Computed values

compound & space group & method & calculated energy band gap [eV] \\
\hline
Hf4Zn & Fmmm, No. 69 & DFT-r2SCAN & 0.0 \\
Rh5Ni & P4/mmm, No. 123 & DFT-r2SCAN & 0.0 \\